Calculated properties

Calculations on a (100)-oriented Al₃PAs₂ surface in I-4m2 (d_slab = 7.9 Å) with r²SCAN (remark: doubtful: it includes the strain energy of another functional's geometry) yield a surface energy γ of 0.9 J m⁻².
With GGA-PBE, we obtain for a (10-10)-oriented HfZr₂N₃ surface in P-3m1 (d_slab = 11.0 Å) (remark: doubtful: it includes the strain energy of another functional's geometry) a surface energy γ of 2.5 J m⁻².
Calculations on a (10-10)-oriented TiNbRu₄Al₂ surface in R-3m (d_slab = 5.0 Å) with PET-OMat-S (machine-learned potential) yield a surface energy γ of 2.6 J m⁻².
With GGA-PBEsol, we obtain for a (0001)-oriented hexagonal chromium disilicide surface (d_slab = 6.3 Å) a surface energy γ of 2.2 J m⁻².
With rev-vdW-DF2, we obtain for a (110)-oriented ZrPtSi surface in F-43m (d_slab = 8.6 Å) (remark: doubtful: it includes the strain energy of another functional's geometry) a surface energy γ of 2.2 J m⁻².
Calculations on a (001)-oriented Ta₂TiC₃ surface in Immm (d_slab = 18.8 Å) with LDA (remark: doubtful: it includes the strain energy of another functional's geometry) yield a surface energy γ of 4.2 J m⁻².
With PET-MAD-S 1.6 (machine-learned potential), we obtain for a (11-20)-oriented CSi₃ surface in R3m (d_slab = 4.9 Å) a surface energy γ of 1.2 J m⁻².
With GGA-PBE, we obtain for the (001) surface of AuBe in P213 (7.0 Å film) (remark: doubtful: it includes the strain energy of another functional's geometry) a surface energy γ of 1.3 J m⁻².
With PET-OMat-S (machine-learned potential), we obtain for a (100)-oriented MnFe₆ surface in C2/m (d_slab = 8.7 Å) a surface energy γ of 2.8 J m⁻².
With GGA-PBEsol, we obtain for the (11-20) surface of InGa2P3 in P3m1 (3.9 Å film) a surface energy γ of 0.6 J m⁻².
With LDA, we obtain for a (100)-oriented SrAg₂Si₂ surface in I4/mmm (d_slab = 4.3 Å) a surface energy γ of 1.2 J m⁻².
Calculations on the (001) surface of rock-salt HfN in Fm-3m (11.2 Å film) with GGA-PBEsol yield a surface energy γ of 1.8 J m⁻².
Calculations on a (100)-oriented ordered Sn₀.₅Si₀.₅O₂ surface in Pmn2₁ (d_slab = 7.4 Å) with PET-OMAD-S+D3(BJ) (machine-learned potential) yield a surface energy γ of 2.0 J m⁻².
Calculations on the (001) surface of orthorhombic ZnSb in Pbca (12.3 Å film) with GGA-PBE yield a surface energy γ of 0.3 J m⁻².
Calculations on a (11-20)-oriented CuPt-type GaAs₀.₅Sb₀.₅ surface (d_slab = 8.5 Å) with LDA (remark: doubtful: it includes the strain energy of another functional's geometry) yield a surface energy γ of 0.7 J m⁻².
Calculations on a (100)-oriented Fe₂Ni₃ surface in C2/m (d_slab = 10.6 Å) with r²SCAN (remark: doubtful: it includes the strain energy of another functional's geometry) yield a surface energy γ of 2.5 J m⁻².
With PET-OMAD-S (machine-learned potential), we obtain for a (110)-oriented KInS₂ surface in I-42d (d_slab = 10.1 Å) a surface energy γ of 0.4 J m⁻².
Calculations on a (11-20)-oriented WC-type niobium mononitride surface in P-6m2 (d_slab = 4.4 Å) with PET-OMAD-S (machine-learned potential) yield a surface energy γ of 2.9 J m⁻².
Calculations on a (100)-oriented epsilon-Ag₃Sn surface in Pmmn (d_slab = 4.8 Å) with PET-MAD-S 1.6 (machine-learned potential) yield a surface energy γ of 0.7 J m⁻².
With GGA-PBEsol, we obtain for a (11-20)-oriented Y₂CoAgSb₂ surface in R3m (d_slab = 4.6 Å) a surface energy γ of 1.1 J m⁻².
Calculations on the (110) surface of TiCo2Hg in Fm-3m (6.4 Å film) with RPBE (remark: doubtful: it includes the strain energy of another functional's geometry) yield a surface energy γ of 1.8 J m⁻².
Calculations on a (110)-oriented lithium arsenide surface in Fm-3m (d_slab = 6.5 Å) with PBE+D3(BJ) (remark: doubtful: it includes the strain energy of another functional's geometry) yield a surface energy γ of 1.1 J m⁻².
With GGA-PBEsol, we obtain for the (11-20) surface of w-BN in P63mc (7.6 Å film) a surface energy γ of 2.6 J m⁻².
With GGA-PBEsol, we obtain for the (100) surface of Co2C in Pnnm (10.8 Å film) a surface energy γ of 2.7 J m⁻².
With GGA-PBEsol, we obtain for the (11-20) surface of GaAl2P3 in P3m1 (7.7 Å film) a surface energy γ of 0.9 J m⁻².
With LDA, we obtain for the (110) surface of Ti2ZrCN2 in I4mm (4.4 Å film) (remark: doubtful: it includes the strain energy of another functional's geometry) a surface energy γ of 2.0 J m⁻².
With PET-OMat-S (machine-learned potential), we obtain for a (110)-oriented NaCl-type scandium monosulfide surface (d_slab = 14.6 Å) a surface energy γ of 0.9 J m⁻².
Calculations on a (001)-oriented Ti₂Ag surface in I4/mmm (d_slab = 5.9 Å) with r²SCAN (remark: doubtful: it includes the strain energy of another functional's geometry) yield a surface energy γ of 2.9 J m⁻².
With GGA-PBE, we obtain for a (100)-oriented titanium orthosilicate surface in Cmmm (d_slab = 9.4 Å) a surface energy γ of 0.7 J m⁻².
With GGA-PBEsol, we obtain for the (111) surface of Co in Fm-3m (16.0 Å film) a surface energy γ of 2.5 J m⁻². When Co (Fm-3m) is measured, the mean surface energy is 2.282 J/m² (high temperature, near melting point).
With PET-OMat-S (machine-learned potential), we obtain for a (010)-oriented ordered Ta₀.₅Nb₀.₅Bi surface in Imm2 (d_slab = 3.9 Å) a surface energy γ of 0.7 J m⁻².
Calculations on the (001) surface of alpha-cristobalite SiO2 in P43212 (7.0 Å film) with MACE-MPA-0 (machine-learned potential) yield a surface energy γ of 1.9 J m⁻². Experiment gives SiO2 (phase not stated) a mean surface energy of 0.2577 J/m² (powder, filler surface in air, sum of dispersion and polar components, gravimetric wetting measurement).